DFT results

Task: estimate the r²SCAN result for Li₂HfO₃ in C2/c.
Answer: magnetic moment 0.00 μB/atom

Q: What does r2SCAN+rVV10 give for BaCu₂Zn₃ (530) in Cmcm (remark: perhaps lowered by a distortion)?
A: The surface energy per unit area is 1.02 J/m².

Task: estimate the r2SCAN+U+rVV10 result for Ti₂VO₄ (011) in Fdd2.
Answer: surface energy per unit area 1.78 J/m²

Q: What does r²SCAN give for Bi₄P₃Te in Pm?
A: The mean atomic volume is 28.5 Å3/atom.